Q: What does PBEsol give for ordered AlP0.5As0.5 in P3m1 ((0001) biaxial strain, ε = +3.6%)?
A: The lattice parameter a is 4.073 angstrom, the cell parameter along the c axis is 6.351 angstrom, the crystal density is 2.909 g cm⁻³, the average nearest-neighbour interatomic distance is 2.423 angstrom, the shortest P nearest-neighbour distance is 2.383 angstrom and the maximum distance from P to its first-shell neighbors is 2.451 angstrom.